DFT results

r2SCAN predicts that Ta₂FeCoNi₄ (#65) has a crystal density of 12.12 g/cm^3, an average nearest-neighbor distance ⟨d_NN⟩ of 2.534 Å, a unit cell dimension a of 5.081 Å, a b of 7.540 Å, a lattice parameter c of 5.088 Å and an average distance from Co to its 12 nearest neighbors of 2.581 Å.

LDA gives Mo5As2P3 (P-6m2) a calculated bandgap of 0.00 eV.

r2SCAN gives Si₃Ge₅ (#38) a lowest Γ-point phonon frequency excluding acoustic modes (imaginary reported as negative) of 72.61 cm^-1.

HSE06 gives WCu₂Ni (#123) (constrained to the WRu₂Ni lattice) a calculated bandgap of 0.00 eV.

LDA predicts that Sr₂TiAlO₆ (#225) has a density of states within about 0.2 eV of the Fermi energy of 0.426 states/eV per atom.

PET-OMat-S (machine-learned potential) gives LaNiBi (F-43m) (+3.6% shear strain between [001] and [110]) an energy relative to the unstrained structure of 2.603 meV/atom and a shear stress of 0.902 GPa.

HSE06 predicts that Sc2ZnO4 (R3m) (at 12 GPa) has a calculated lowest direct bandgap of 4.995 eV.

PBEsol predicts that ScInN₂ (#166) (biaxially strained by +1.5% in the (0001) plane, cell otherwise fixed) has an energy relative to the unstrained structure of 7.792 meV/atom and a direction-averaged in-plane stress σ_ip (positive for tension) of 6.896 GPa.